Computed values

Formula  Space group  Case  Theory  Remark  Computed band gap [eV]  measured
Hf1 Ta3 W4  P4/mmm, no. 123  -  DFT-PBEsol  -  0.00  -
Ba1 Ca2 Zn11  Immm, no. 71  -  HISS  -  0.00  -
Ag1 In1 O1  Cmme, no. 67  P = 2.5 GPa  SCAN  -  0.00  -
Ni1 O1 P1 Si1  Pmc2<sub>1</sub>, no. 26  in the MnPSiO lattice  DFT-PBEsol  -  0.00  -
Al2 As5 B2 Ga1  R3m, no. 160  -  hybrid DFT (HSE06)  -  1.02  -
ReO3-type ScF<sub>3</sub>  -  -  hybrid DFT (HSE06)  -  8.78  -
Fe1 I3 In1  C2/m, no. 12  -  PBEsol+DMFT  -  1.79  -
Au1 Cr1 Mn2 N1  P4/mmm, no. 123  -  DFT (LDA)  doubtful  0.00  -
SrTiSb2  R-3m  -  PBEsol+DMFT  -  0.00  -
Ag2 Ge1 O3  Cc, no. 9  -  DFT (r2SCAN)  -  0.85  Ag2 Ge1 O3 (phase not stated): band gap 1.8 eV
Al1 In3 N5 Y1  Imm2, no. 44  -  DD-PBE0  -  1.28  -
Fe1 La1 N1 Sn1  P4/nmm, no. 129  FM ordering  SOGGA11  -  0.00  -
La2 O12 Sr2 W2 Zn1  R-3, no. 148  -  hybrid DFT (HSE06)  -  4.77  -
Cu2 Nb1  I4/mmm, no. 139  in the MoCu<sub>2</sub> lattice  DFT (LDA)  -  0.00  -
Ag7 Cu1  R-3m, no. 166  biaxial ε<sub>∥</sub> = -3%, (0001) plane  DFT (LDA)  -  0.00  -
Au1 O2 Sr1  Cmmm, no. 65  -  DFT (r2SCAN)  -  0.00  -